Simulation summary

(001)-oriented Pt$_2$Ir surface in Immm, orthorhombic, d$_{slab}$ = 16.7 Å | GGA-PBE | mean distance to the closest neighbouring atom: 2.714 angstrom | slab thickness between the outermost nuclei: 15.01 angstrom | minimum atomic pair distance r$_{min}$: 2.681 angstrom
(100)-oriented Pt$_3$Ti$_3$Ge$_2$Si surface in I$\bar{4}$m2, tetragonal, d$_{slab}$ = 8.4 Å | GGA-PBE | mean distance to the closest neighbouring atom: 2.513 angstrom | slab thickness between the outermost nuclei: 6.478 angstrom | minimum atomic pair distance r$_{min}$: 2.418 angstrom
(101)-oriented Mn$_2$CsP$_2$ surface in I4/mmm, tetragonal, d$_{slab}$ = 3.7 Å | GGA-PBE | mean distance to the closest neighbouring atom: 2.488 angstrom | slab thickness between the outermost nuclei: 2.398 angstrom | minimum atomic pair distance r$_{min}$: 2.228 angstrom
(10$\bar{1}$0)-oriented ordered Mg$_{0.5}$Zn$_{0.5}$Se surface in P6$_3$mc, hexagonal, d$_{slab}$ = 10.8 Å | GGA-PBE | mean distance to the closest neighbouring atom: 2.461 angstrom | slab thickness between the outermost nuclei: 10.13 angstrom | minimum atomic pair distance r$_{min}$: 2.415 angstrom
(100)-oriented tetragonal HfO$_2$ surface, d$_{slab}$ = 10.7 Å | GGA-PBEsol | mean distance to the closest neighbouring atom: 2.024 angstrom | slab thickness between the outermost nuclei: 9.362 angstrom | minimum atomic pair distance r$_{min}$: 1.994 angstrom
(100)-oriented ZnCd$_2$Te$_3$ surface in I$\bar{4}$m2, tetragonal, d$_{slab}$ = 4.6 Å | GGA-PBE | mean distance to the closest neighbouring atom: 2.693 angstrom | slab thickness between the outermost nuclei: 2.795 angstrom | minimum atomic pair distance r$_{min}$: 2.592 angstrom
(110)-oriented rocksalt TaC surface in Fm$\bar{3}$m, cubic, d$_{slab}$ = 9.4 Å | GGA-PBEsol | mean distance to the closest neighbouring atom: 2.159 angstrom | slab thickness between the outermost nuclei: 7.887 angstrom | minimum atomic pair distance r$_{min}$: 2.089 angstrom
ordered In$_{0.5}$Ga$_{0.5}$N, (11$\bar{2}$0)-cut slab, ~8 Å thick, indexed on the ordered crystal's axes, outermost In replaced by Bi | GGA-PBEsol | mean distance to the closest neighbouring atom: 1.969 angstrom | geometric thickness (center to center of the outermost atoms): 7.469 angstrom | d$_{NN}$ between a substituted site and the rest of the film: 2.173 angstrom
(110)-oriented Pt$_3$Ir surface in P4/mmm, tetragonal, d$_{slab}$ = 5.9 Å | GGA-PBE | mean distance to the closest neighbouring atom: 2.704 angstrom | slab thickness between the outermost nuclei: 3.888 angstrom | minimum atomic pair distance r$_{min}$: 2.674 angstrom
(001)-oriented FeB-type TiSi surface in Pnma, orthorhombic, d$_{slab}$ = 9.9 Å | LDA | mean distance to the closest neighbouring atom: 2.429 angstrom | slab thickness between the outermost nuclei: 9.039 angstrom | minimum atomic pair distance r$_{min}$: 2.350 angstrom
Al2NP in R3m, (11-20) surface, 3.5 Å film | GGA-PBEsol | mean distance to the closest neighbouring atom: 1.927 angstrom | slab thickness between the outermost nuclei: 2.656 angstrom | minimum atomic pair distance r$_{min}$: 1.802 angstrom
CoPt2Ni3 in C2/m, (100) surface, 19.2 Å film | GGA-PBE | mean distance to the closest neighbouring atom: 2.544 angstrom | slab thickness between the outermost nuclei: 16.99 angstrom | minimum atomic pair distance r$_{min}$: 2.507 angstrom
(010)-oriented NiCoGeSi surface in Pmn2$_1$, orthorhombic, d$_{slab}$ = 16.0 Å | GGA-PBE | mean distance to the closest neighbouring atom: 2.318 angstrom | slab thickness between the outermost nuclei: 15.18 angstrom | minimum atomic pair distance r$_{min}$: 2.269 angstrom
(110)-oriented Ru$_2$NbTi surface in Fm$\bar{3}$m, cubic, d$_{slab}$ = 6.6 Å | GGA-PBE | mean distance to the closest neighbouring atom: 2.647 angstrom | slab thickness between the outermost nuclei: 4.518 angstrom | minimum atomic pair distance r$_{min}$: 2.579 angstrom
(110)-oriented B2 CdSc surface, d$_{slab}$ = 12.3 Å | GGA-PBEsol | mean distance to the closest neighbouring atom: 3.001 angstrom | slab thickness between the outermost nuclei: 9.832 angstrom | minimum atomic pair distance r$_{min}$: 2.984 angstrom
TaNb2CN2 in Immm, (001) surface, 9.4 Å film | GGA-PBEsol | mean distance to the closest neighbouring atom: 2.122 angstrom | slab thickness between the outermost nuclei: 7.702 angstrom | minimum atomic pair distance r$_{min}$: 2.064 angstrom
ordered Hf$_{0.8}$Zr$_{0.2}$Se$_2$ in C2/m, monoclinic, nanosheet, 1 layer thick | r2SCAN+D3(BJ) | mean distance to the closest neighbouring atom: 2.666 angstrom | geometric thickness (center to center of the outermost atoms): 3.126 angstrom | unit cell dimension a: 3.765 angstrom | cell parameter along the b axis: 32.55 angstrom
CoPI in Pca2$_1$, orthorhombic, nanosheet, 1 layer thick | rev-vdW-DF2 (remark: doubtful: the cells may differ in a second way, such as a distortion that only some of them made, so their differences needn't come from the stated change) | mean distance to the closest neighbouring atom: 2.243 angstrom | unit cell dimension a: 5.453 angstrom | cell parameter along the b axis: 6.051 angstrom
(010)-oriented ordered Ta$_{0.5}$Nb$_{0.5}$As$_{0.5}$P$_{0.5}$ surface in Pc, monoclinic, d$_{slab}$ = 14.5 Å | GGA-PBE | mean distance to the closest neighbouring atom: 2.530 angstrom | slab thickness between the outermost nuclei: 13.73 angstrom | minimum atomic pair distance r$_{min}$: 2.389 angstrom
α-Ti in P63/mmc, (10-10) surface, 10.2 Å film | GGA-PBE | mean distance to the closest neighbouring atom: 2.844 angstrom | slab thickness between the outermost nuclei: 8.299 angstrom | minimum atomic pair distance r$_{min}$: 2.835 angstrom
Fe2GeS2Se in Pc, (010) surface, 11.2 Å film | GGA-PBEsol (remark: doubtful) | mean distance to the closest neighbouring atom: 2.197 angstrom | slab thickness between the outermost nuclei: 10.30 angstrom | minimum atomic pair distance r$_{min}$: 2.099 angstrom
ordered In$_{0.5}$Ga$_{0.5}$Se in R3m, rhombohedral, nanosheet, 1 layer thick | PBE+D3(BJ) | mean distance to the closest neighbouring atom: 2.574 angstrom | geometric thickness (center to center of the outermost atoms): 5.132 angstrom | unit cell dimension a: 3.892 angstrom
Tl in P63/mmc, (11-20) surface, 10.3 Å film | GGA-PBEsol | mean distance to the closest neighbouring atom: 3.288 angstrom | slab thickness between the outermost nuclei: 8.087 angstrom | minimum atomic pair distance r$_{min}$: 3.279 angstrom
(110)-oriented half-Heusler PtYSb surface, d$_{slab}$ = 6.9 Å | GGA-PBEsol | mean distance to the closest neighbouring atom: 2.749 angstrom | slab thickness between the outermost nuclei: 4.888 angstrom | minimum atomic pair distance r$_{min}$: 2.684 angstrom